DFT results

compound; space group; system; method; remark; result
single Pb atom on freestanding pristine monolayer 1H-MoSe2; -; -; HSE06+rVV10 on r2SCAN+rVV10 geometries; the same calculation in r2SCAN+rVV10 missed its lab check; "adsorption energy at the most stable site, relative to the isolated atom (positive = bound) 1.07 eV; energy at the penetration transition state, referenced to the free atom 3.80 eV"
cubic molybdenum (Mo); No. 229; substitutional-interstitial Mg-N pair (Mg on the Mo site), 108-site supercell, pair separation 1.91 Å, 4 common host neighbors, N coordinated by 5 Mo; RPBE on rescaled r2SCAN geometries; "not checked against measurements; the interaction reaches far, so further shells and periodic images may matter"; binding energy (positive for attraction) 0.550 eV
cubic ruthenium aluminide (RuAl); No. 221; C-H interstitial pair, CsCl prototype, 108-site supercell, pair distance 3.10 Å, 1 common host neighbour, C coordinated by 2 Al and 4 Ru, H by 2 Ru and 2 Al; r2SCAN; not checked against measurements; binding energy (positive for attraction) -0.018 eV
hexagonal ruthenium (Ru); No. 194; B-C interstitial pair, 3.51 Å pair in a 96-site cell, first shells of 6 Ru for B and 6 Ru for C, 1 host atom common to both; PBEsol on rescaled r2SCAN geometries; "not checked against measurements; may not be converged with the cell's size"; binding energy (positive for attraction) -0.080 eV
lone Pb atom on free-standing graphene with a N–O alternately co-doped double vacancy (4 rim atoms substituted); -; -; HSE06+rVV10 on r2SCAN+rVV10 geometries; the same calculation in r2SCAN+rVV10 missed its lab check; "adsorption energy at the most stable site, relative to the isolated atom (positive = bound) 2.25 eV; energy at the penetration transition state, referenced to the free atom 0.70 eV; ΔE_min (ref. adatom on pristine sheet) -1.79 eV; ΔETS for passing through the sheet (ref. adatom on pristine sheet) 1.16 eV"
one Zr atom on an ideal, vacancy-free InSe ML membrane (freestanding); -; -; HSE06+rVV10 on r2SCAN+rVV10 geometries; "the same calculation in r2SCAN+rVV10 missed its lab check; a lower state that displaces an atom of the sheet isn't counted"; adsorption energy at the most stable site, relative to the isolated atom (positive = bound) 3.93 eV
Nb; Im-3m; Ti-O pair (Ti on Nb's site and interstitial O), 108-site supercell, 3.69 Å apart, sharing 2 host neighbours, O beside 6 Nb; PBEsol on rescaled r2SCAN geometries; not checked against measurements; binding energy (positive for attraction) 0.008 eV
orthorhombic nickel monosilicide (NiSi); No. 62; pair of carbon atoms substituting for nickel in off-center positions, MnP structure type, 96-site cell, pair separation 3.61 Å (site separation 2.69 Å), no common host neighbour, each C with 4 Si and 1 Ni neighbours; r2SCAN; "not checked against measurements; may include binding to the vacancy beside C; the interaction reaches far, so further shells and periodic images may matter"; binding energy (positive for attraction) -0.074 eV
one O atom on free-standing graphene with a divacancy; -; -; RPBE-D3(0) on r2SCAN+rVV10 geometries; barely checked against measurements; "adsorption energy at the most favorable site (isolated-atom reference, positive if exothermic) 6.53 eV; ΔE relative to ½ O2, deepest site -3.64 eV; ΔE_trap at the deepest site (relative to a pristine-sheet adatom, negative if trapped) -4.71 eV"
one Hf atom on free-standing monolayer 1H-WSe2 with two neighbouring empty Se columns; -; -; HSE06+rVV10 on r2SCAN+rVV10 geometries; "the same calculation in r2SCAN+rVV10 missed its lab check; at its deepest site the atom has taken the place of one W, which it pushed off"; "adsorption energy at the most stable site, relative to the isolated atom (positive = bound) 6.87 eV; ΔE_min (ref. adatom on pristine sheet) -5.22 eV"
cubic copper (Cu); No. 225; pair of substitutional Co and Ti atoms on the Cu sublattice, supercell of 108 sites, antiferromagnetically aligned pair, relaxed distance 2.48 Å, unrelaxed 2.53 Å, 4 shared host neighbours; r2SCAN; "this method missed its lab check on indium's pairs in Cu and Ag; the functionals find different magnetic states; a lower filling of the d orbitals may be missing"; binding energy (positive for attraction) 0.158 eV
cubic cobalt (Co); No. 225; substitutional-interstitial Mn-C pair (Mn on the Co site), 108-site supercell, 3.96 Å separation, 1 shared host neighbour, C coordinated by 6 Co, antiparallel moments; PBEsol on rescaled r2SCAN geometries; not checked against measurements; binding energy (positive for attraction) -0.017 eV